First-principles data

Q: What does r2SCAN+rVV10 give for YTc2Si2 in I4/mmm?
A: The volumetric mass density is 6.68 g cm⁻³, the energy above the lowest-energy combination of other phases is 65 meV/atom, the cohesive energy Ec is 6.11 eV per atom and the DOS at the Fermi level is 0.88 per eV per atom.

Q: What does r2SCAN give for ordered Sn0.75Ge0.25 in P-4?
A: The volumetric mass density is 5.39 g cm⁻³ and the energy above the lowest-energy combination of other phases is 47 meV/atom.

Q: What does r2SCAN+rVV10 give for CaBrF (calcium fluoride bromide) in R-3m?
A: The volumetric mass density is 3.49 g cm⁻³ and the cohesive energy Ec is 4.76 eV per atom.

Q: What does r2SCAN+U give for TiVO2 in Pbcm?
A: The volumetric mass density is 5.38 g cm⁻³ and the energy above the lowest-energy combination of other phases is 215 meV/atom.

Q: What does r2SCAN+U give for α-cesium orthomolybdate?
A: The volumetric mass density is 4.34 g cm⁻³ and the energy above the lowest-energy combination of other phases is -161 meV/atom.
In the lab, it shows a density of 4.38 g/cm³ (orthorhombic, 298 K).

Task: estimate the r2SCAN result for Ca2BN2Cl in R-3m.
Answer: volumetric mass density 2.44 g cm⁻³, energy above the lowest-energy combination of other phases -48 meV/atom and cohesive energy Ec 5.29 eV per atom
In the lab, Ca2BN2Cl (orthorhombic) shows a density of 2.523 g/cm³ (from X-ray cell).

Task: estimate the r2SCAN result for pyrochlore aluminium trifluoride.
Answer: volumetric mass density 2.49 g cm⁻³, energy above the lowest-energy combination of other phases 20 meV/atom and cohesive energy Ec 5.41 eV per atom
When AlF3 (R-3c) is measured, the density is 3.07 g/cm³ (288 to 298 K) and the cohesive energy is 2067.5 kJ/mol, or 5.3571 eV per atom (298.15 K, enthalpy of atomisation at 298 K).

Q: What does r2SCAN give for HgBeTe2 in I-42d?
A: The volumetric mass density is 6.85 g cm⁻³, the energy above the lowest-energy combination of other phases is 19 meV/atom and the cohesive energy Ec is 2.51 eV per atom.

Task: estimate the r2SCAN+rVV10 result for TlBiS4 in P4/mcc (NM calculation).
Answer: volumetric mass density 6.37 g cm⁻³, cohesive energy Ec 3.12 eV per atom and DOS at the Fermi level 0.011 per eV per atom

Q: What does r2SCAN give for Li4Cu2TaVS8 in P-4m2?
A: The volumetric mass density is 2.74 g cm⁻³, the energy above the lowest-energy combination of other phases is 39 meV/atom and the cohesive energy Ec is 4.25 eV per atom.

Q: What does r2SCAN give for Mg5Tl2Ga in I4/mcm?
A: The volumetric mass density is 5.65 g cm⁻³, the energy above the lowest-energy combination of other phases is 31 meV/atom, the cohesive energy Ec is 2.02 eV per atom and the DOS at the Fermi level is 0.37 per eV per atom.

Q: What does r2SCAN+rVV10 give for NaH (sodium hydride) in Fm-3m?
A: The volumetric mass density is 1.46 g cm⁻³, the energy above the lowest-energy combination of other phases is -298 meV/atom and the cohesive energy Ec is 2.03 eV per atom.
Measurements on it find a density of 1.38 g/cm³ (rock salt, direct determination) and a cohesive energy of 91.7 kcal/mol (atomization energy per formula unit).

Q: What does r2SCAN+rVV10 give for GaIrSe3 in R3m?
A: The volumetric mass density is 7.48 g cm⁻³ and the cohesive energy Ec is 4.25 eV per atom.

Q: What does r2SCAN give for Cu3SeS2 in I-4m2?
A: The volumetric mass density is 5.09 g cm⁻³, the energy above the lowest-energy combination of other phases is 17 meV/atom, the cohesive energy Ec is 3.60 eV per atom and the DOS at the Fermi level is 0.82 per eV per atom.

Q: What does r2SCAN give for ScNiZn in Cmcm?
A: The volumetric mass density is 6.13 g cm⁻³, the energy above the lowest-energy combination of other phases is -15 meV/atom, the cohesive energy Ec is 3.86 eV per atom and the DOS at the Fermi level is 0.57 per eV per atom.

Task: estimate the r2SCAN result for SrS2O6 (strontium dithionate) in R-3m.
Answer: volumetric mass density 3.31 g cm⁻³, energy above the lowest-energy combination of other phases 162 meV/atom and cohesive energy Ec 4.53 eV per atom